Simulation summary

We ran DFT-PBEsol on the point defect Cu_Cd in ordered Cd0.5Zn0.5Se in P-4m2 (12.5% Cu) and found that its unit cell dimension a is 4.085 Å, its cell parameter along the c axis is 5.871 Å, its mean distance between the dopant and its 4 nearest neighbours is 2.399 Å and its relative change in volume per atom is -2.186 %.

When a (100)-oriented film of barium hydride chloride (BaHCl) (about 9 Å thick, with Sr for the outermost Ba) is calculated with LAK, the theoretical minimum vertical band gap is 4.615 eV.

We ran DFT-PBEsol on Ge substituting for P in a sheet of MnPTe3 (1 in 6) and found that its density of states N(E) averaged over approximately EF ± 0.4 eV is 0.468 states/eV per atom, its spin polarization near the Fermi level is 41.66 %, its net spin magnetisation per cell is 25.11 Bohr magnetons and its highest spin magnetic moment among all atomic sites is 3.844 Bohr magnetons.

We ran DFT-PBE on the (001) face of titania (TiO2) in Pnma (9.1 Å film) and found that its E_vac − E_CBM is 4.09 eV. When TiO2 (rutile, P42/mnm) is measured, the electron affinity is 4 eV (single crystal, derived from Au barrier height, assuming effective mass 9 m0, Au Schottky barrier).

We ran DFT-PBE on BCFe in P6_3mc and found that its unit cell dimension a is 2.724 Å, its cell parameter along the c axis is 7.522 Å, its crystal density is 5.406 g/cm3, its avg. NN distance rNN is 1.750 Å and its shortest interatomic contact is 1.608 Å.

When the (001) surface of Fe4Co in I4/mmm (14.1 Å film) is calculated with DFT-PBEsol, the avg. NN distance rNN is 2.417 Å and the shortest interatomic contact is 2.415 Å.

When a two-dimensional crystal of antimony(III) telluride (Sb2Te3) is calculated with SCAN, the E_vac − E_CBM is 4.32 eV.

When AsGa2In2P3 in Amm2 is calculated with DFT-PBE, the V/N is 24.3 A^3/atom.

When the (010) face of marcasite-type chromium diantimonide (16.9 Å film) is calculated with DFT (LDA), the density of states N(E) averaged over approximately EF ± 0.2 eV is 0.783 states/eV per atom, the spin polarization near the Fermi level is -8.59 % and the highest spin magnetic moment among all atomic sites is 3.350 Bohr magnetons.

We ran rigid-ion Morse (force field) on the (100) surface of GeZrO4 in Cmmm (13.1 Å film) and found that its E_surf is 2.29 J m-2.

We ran DFT (LDA) on Al4SSe2Te in P3m1 and found that its V/N is 24.7 A^3/atom.

When the point defect Sn_Na (q = 0) in NaSbSn in P6_3mc (24-atom cell) is calculated with DFT (r2SCAN), the theoretical width of the largest electronic gap close to EF is 0.286 eV and the theoretical energy separation between the highest filled and lowest empty states is 0.000 eV.